First-principles data

| Formula | System | Theory | Remark | Result |
|---|---|---|---|---|
| boron at the coincidence-lattice interface of molybdenum (110) with the oxygen-terminated (0001) face of α-quartz SiO₂ | most stable site, one solute atom per 1.19 nm², matched at 17:6 surface cells, rotated by 4.7°, SiO2 strained by -0.9% and -4.3% | r2SCAN | an idealized interface, with no sites tried inside the SiO2; the partner has distorted | minimum B-Mo distance from the solute 2.16 Å; net atomic charge of the B solute (Bader) -0.83 e; boron solute atomic volume from Voronoi analysis 14.8 Å^3 |
| B segregant at the Ta-terminated Mo(110)/WC-type TaN(0001) coincidence interface | most stable site, one solute atom per 1.05 nm², matched at 15:14 surface cells, rotated by 0.4°, TaN strained by 1.4% and -0.7% | r2SCAN | an idealized interface, with no sites tried inside the TaN | minimum B-Mo distance from the solute 2.08 Å; minimum B-Ta distance from the solute 2.15 Å; net atomic charge of the B solute (Bader) -1.56 e; boron solute atomic volume from Voronoi analysis 10.1 Å^3 |